At the LAK on r2SCAN geometries level, a Ga atom (bonded to 4 O; 2.95 Å from the defect) at an O vacancy holding two H (charge 0; as two H on metals; the missing O was bonded to 1 In, 2 Ga and 1 Zn; nearest metals Zn at 1.9 Å, Ga at 2.0 Å, In at 2.2 Å, Ga at 3.0 Å and Ga at 3.2 Å) in amorphous In-Ga-Zn-O (In:Ga:Zn = 1:2:1) (remark: such values missed their lab check; a learned potential made the glass; includes a lasting rearrangement of the glass) shows a ⁷¹Ga NMR quadrupolar coupling parameter C_Q of 17.8 MHz.

At the HSE06 hybrid DFT level, a Ge dangling bond back-bonded to three Ge atoms near the nitrided GeO2/Ge(001) interface (0.9 Å deep in Ge, measured from interface 1) (remark: one site in one model; one charge is only metastable; this method failed its lab check on Si and SiC) shows an unrelaxed charge transition level (+1 → 0, initial-state geometry) with respect to the valence band top of Ge of -0.19 eV, an E(q = 0, geometry of q = +1) − E(q = 0, relaxed geometry) of 0.25 eV and a total mass-weighted displacement, +1/0 of 4.1 amu^½ Å.

According to a collision-limit estimate on r2SCAN-D4//PBE0-D3(BJ), the gas-phase reaction HfF4(AsH3) → HfF4 + AsH3 (remark: not checked against measurements; at the collision or kT/h limit) has a log₁₀ of the upper-bound high-pressure-limit rate coefficient in s⁻¹ at 200 °C of 13.0.

According to transition-state theory on CCSD(T)//PBE0-D3(BJ), the gas-phase reaction AsH2(NHtBu) → AsH2(NH2) + Me2C=CH2 (remark: not checked against measurements) has a lg(k∞/s⁻¹) at T = 200 °C of -17.7, a lg(k∞/s⁻¹) at T = 300 °C of -12.2 and a lg(k∞/s⁻¹) at T = 400 °C of -8.4.

According to transition-state theory on r2SCAN+rVV10, the reaction Si-C + HF → Si-F + H-C of one molecule with one Si-C bond in hydrogenated amorphous silicon carbonitride (SiCN:H) with 39% H (modelled as Si36N22C28H54) (at one 1.89 Å bond picked for a low product, with the attacked Si bonded to 1 H, 1 N and 2 C, and the leaving C to 1 H and 3 Si at angles of 90°, 110° and 146° to the bond) (remark: not checked against measurements; the glass is a bond-switching model; may be several orders of magnitude too high; no tunnelling or back reaction) has a log₁₀ k (k in s⁻¹, from the reactant complex, 25 °C) of -3.6 and a base-10 logarithm of the per-bond reaction rate in s⁻¹ under equilibrium with the gas phase (p = 1 bar, T = 25 °C) of -4.2.

At the ωB97M-V/SMD//B3LYP-D4 level, the first intermediate in the aqueous cleavage of the Si-O bond of Si(NH2)2(OH)-OSiH3 (a cluster model of silicon oxynitride) by water (3 further explicit waters, in pure water, associative path; at this point: adduct) shows a Wiberg bond index of the Si–O bond to the leaving group of 0.58, a partial charge on the central Si from IAO population analysis of 1.81 e and an IAO charge on the leaving O of -1.03 e.

At the r2SCAN+rVV10 level, the reaction H2(g) + F* → H* + HF(g) (exchange with a surface group; the two bonds swap partners) at a surface Si atom on F-covered Si(001)-2×1 (cell cross-section 2.36 nm² parallel to the surface) shows a transition-state interatomic distance of the H–Si bond made in the reaction of 1.69 Å, a transition-state interatomic distance of the H–F bond made in the reaction of 1.25 Å, a d(H–H) at the TS (bond cleaved) of 0.96 Å, a TS bond length of the Si–F bond that is cleaved of 1.99 Å and a lower bound on the imaginary frequency of the transition state of 1060 1/cm.

According to DFT (PBEsol), Ga0.75Sc0.25N, layered hexagonal, buckling suppressed by constraint, Al dopant on 33.3% of cation sites (cell and ions relaxed to zero stress, single Ga20Al16Sc12N48 SQS cell) has an a-axis lattice constant of 3.412 Å and a cell parameter c of 4.414 Å.

At the optB88-vdW//rev-vdW-DF2 level, the reaction SiClN(C(CH3)(NCH(CH3)2))(CH(CH3)2)* → iPr-amd* + SiCl* on Si-terminated NiSi2(111) (iPr-amd: N,N'-diisopropylacetamidinate) (remark: not checked against measurements) shows a reaction energy for separately adsorbed reactants and products of 0.05 eV.

According to a collision-limit estimate on ωB97M(2)//PBE0-D3(BJ), the gas-phase reaction [MoH4]2 → 2 MoH4 (remark: not checked against measurements; far from the other functionals) has a log₁₀ of the upper-bound high-pressure-limit rate coefficient in s⁻¹ at 200 °C of -13.3, a log₁₀ of the upper-bound high-pressure-limit rate coefficient in s⁻¹ at 300 °C of -8.2 and a log₁₀ of the upper-bound high-pressure-limit rate coefficient in s⁻¹ at 400 °C of -4.6.

At the DFT (PBEsol) level, the hop of a host Al atom into an adjacent Al vacancy in Al3Li [Pm-3m] (jump distance 2.83 Å, fractional displacement (0, 0.5, 0.5)) (remark: not checked against measurements) shows a migration barrier of 0.64 eV.

According to HSE06 ΔSCF on r2SCAN geometries, the metal atom (of those within 4 Å) whose 1s level changes most at interstitial H (charge +1) in amorphous InGaZnO4 generated with a cooling rate of 270 K/ps (remark: not checked against measurements; a learned potential made the glass; without the cell's charged background, about 0.2 eV higher per unit of positive charge; some sites include a lasting rearrangement of the glass) has a Zn 2p core-level shift (CLS) from the mean Zn 2p BE of the defect-free film, maximum across the 12 sites that are Zn of 1.16 eV, an average Zn 2p chemical shift for zinc bonded to 3 O (4 sites, relative to the mean zinc binding energy in the defect-free film) of 0.65 eV and an average Zn 2p chemical shift for zinc bonded to 4 O (7 sites, relative to the mean zinc binding energy in the defect-free film) of 0.28 eV.

According to harmonic transition-state theory on rev-vdW-DF2, AlCl3* → AlCl2* + Cl* on Al/Co-terminated CoAl(110) (remark: this method missed its lab check on barriers; it probably has a faster way to split; DFT didn't follow the whole path) has a log10 of the forward rate constant in s⁻¹ at 200 °C of 8.6, a log10 of the forward rate constant in s⁻¹ at 300 °C of 9.3, a log10 of the forward rate constant in s⁻¹ at 400 °C of 9.8, a log10 of the reverse reaction rate per site in s⁻¹ at unit coverages and 300 °C of 6.0 and a log10 of the reactive uptake coefficient per gas-surface collision at T = 300 °C of 0.0.

According to HSE06-D3(BJ)//r2SCAN+rVV10, the reaction O-H* + HfCl4 → O-HfCl3* + HCl on amorphous Ta2O5 surface with an OH density of 4.7 nm⁻² (cell footprint 1.27 nm²) (remark: r2SCAN+rVV10 missed its lab check on barriers; a lower path may exist; one patch of a glass that a learned potential made; the slab has a lower form) has an ETS − EIS, with the adsorbed state as initial state (IS) of 0.78 eV and an apparent activation energy relative to the separated reactants of -1.56 eV.

According to rev-vdW-DF2, an antiparallel bilayer of ZrS2 on GaSe in AbbA BaC stacking (sites lettered from the bottom, anions in capitals, strained to a common lattice) (remark: not checked against measurements) has a valence band maximum with respect to the top-surface vacuum level of -6.050 eV and a CBM energy referenced to the top-surface vacuum level of -5.419 eV.

According to r2SCAN+rVV10//rev-vdW-DF2, AlH2(Me-amd) adsorbed on Ni(111) (Me-amd: N,N'-dimethylacetamidinate) (remark: the same calculation in rev-vdW-DF2 missed its lab check; some starts fell apart, so it may be short-lived) has an adsorbate binding energy (negative = attractive) of -2.43 eV and a ΔE_form (ref. Al(s), CH4(g), NH3(g), H2(g)) of 2.32 eV.